DFT results

GGA-PBEsol gives diffusion of Ni along the Rh(111)–α-Al₂O₃(0001) coincidence boundary, Al₂O₃ being Al-terminated (matched at 3:1 surface cells, rotated by 30°, Al2O3 strained by -2.2% and -2.2%) (remark: the same calculation in r2SCAN missed its lab check; an idealized interface; the cell's two interfaces act on each other across the thin layer) a Ni_Rh–V_Rh pair migration barrier along [1̄01] of 1.62 eV, a Ni_Rh–V_Rh pair migration barrier along [12̄1] of 1.62 eV, a Ni interstitial/interstitialcy migration energy, [1̄01] direction of 1.43 eV and a Ni interstitial/interstitialcy migration energy, [12̄1] direction of 1.43 eV.